Computed values

ScPt$_{2}$In intermetallic, slab model of the (110) surface, about 7 Å thick, with aluminum in place of the outermost indium / HSE06 hybrid DFT (remark: doubtful) / electronic density of states near the Fermi level (within about 0.2 eV) 0.297 states/eV per atom
Co$_{2}$Ni$_{3}$Al$_{2}$ intermetallic [C2/m], (100) facet, 7.5 Å thick layer / DFT (PBEsol) / electronic density of states near the Fermi level (within about 0.2 eV) 1.094 states/eV per atom / spin polarization ratio near the Fermi energy -53.41 % / largest single-site spin moment (m$_{max}$) 1.561 μB
Mn3Al2B2 [Cmmm], (100) surface, 5.7 Å film / DFT (PBEsol) (remark: doubtful) / electronic density of states near the Fermi level (within about 0.2 eV) 0.682 states/eV per atom
Pd$_{5}$Au intermetallic [Cmmm], (010) facet, 11.7 Å thick layer / WC / electronic density of states near the Fermi level (within about 0.2 eV) 1.760 states/eV per atom
V$_{3}$Ru$_{5}$ intermetallic [Pbam], (100) facet, 5.2 Å thick layer / HSE06 hybrid DFT / electronic density of states near the Fermi level (within about 0.2 eV) 0.638 states/eV per atom
HfTa2Se6 [C2/m], sheet, 2 layers / rVV10 / electronic density of states near the Fermi level (within about 0.2 eV) 0.543 states/eV per atom
CaPdAuGa$_{2}$ intermetallic, slab model of the (100) surface, roughly 8 angstroms thick, using the ordered phase's crystallographic axes / r2SCAN meta-GGA (remark: doubtful) / electronic density of states near the Fermi level (within about 0.2 eV) 0.599 states/eV per atom
ordered ZrIn$_{0.5}$Al$_{0.5}$ [P4/mmm] / r2SCAN meta-GGA / electronic density of states near the Fermi level (within about 0.2 eV) 0.655 states/eV per atom / mean Fermi velocity ⟨v$_{F}$⟩ 4.258 10⁵ m/s
Ba$_{4}$Sr$_{3}$Ca$_{2}$ intermetallic [C2/m] / HSE06 hybrid DFT / electronic density of states near the Fermi level (within about 0.2 eV) 1.233 states/eV per atom
Pt$_{7}$Pd$_{2}$ intermetallic [P$\bar{3}$1m], (0001) facet, 13.5 Å thick layer / WC / electronic density of states near the Fermi level (within about 0.2 eV) 2.098 states/eV per atom
BaRh$_{2}$Sb (barium rhodium antimonide) [R$\bar{3}$m], (11$\bar{2}$0) facet, 9.0 Å thick layer / r2SCAN+rVV10+SOC / electronic density of states near the Fermi level (within about 0.2 eV) 0.457 states/eV per atom
Sc3PTe [P21/m] / r2SCAN meta-GGA / electronic density of states near the Fermi level (within about 0.2 eV) 0.782 states/eV per atom
La$_{2}$NiAgZn intermetallic [P2$_{1}$/m], (010) facet, 4.5 Å thick layer / HISS+SOC / electronic density of states near the Fermi level (within about 0.2 eV) 0.604 states/eV per atom
EuHg3 [P63/mmc], (0001) surface, 10.1 Å film / HSE06 hybrid DFT (remark: not the ground state) / electronic density of states near the Fermi level (within about 0.2 eV) 0.540 states/eV per atom / spin polarization ratio near the Fermi energy 13.29 % / largest single-site spin moment (m$_{max}$) 7.019 μB
YScAuAg, (110) film, about 10 Å thick, with Zn for the outermost Ag / DFT (PBEsol) / electronic density of states near the Fermi level (within about 0.2 eV) 0.976 states/eV per atom
Heusler ScPd$_{2}$Ga / DFT (PBEsol) / electronic density of states near the Fermi level (within about 0.2 eV) 0.484 states/eV per atom / mean Fermi velocity ⟨v$_{F}$⟩ 6.226 10⁵ m/s